Computed values

Calculations on Ni2MnMgC (space group P4/mmm, tetragonal) with PBEsol (remark: not the ground state; without LO-TO splitting) yield a highest Γ-point phonon frequency of 634 cm⁻¹.

Calculations on Cr5V3 (space group P4/mmm, tetragonal) with PET-OMat-S (machine-learned potential) (remark: without LO-TO splitting) yield a highest Γ-point phonon frequency of 334 cm⁻¹.

With PBEsol, we obtain for ilmenite cadmium metastannate (space group R-3, rhombohedral) (+2.4% biaxial strain in the (10-10) plane) (remark: without LO-TO splitting) a highest Γ-point phonon frequency of 581 cm⁻¹.

With r²SCAN+D3(BJ), we obtain for ordered SnS1.5Te0.5 (space group P-3m1, trigonal) (+1% biaxial strain in the (0001) plane, other dimensions held) (remark: without LO-TO splitting) a highest Γ-point phonon frequency of 307 cm⁻¹.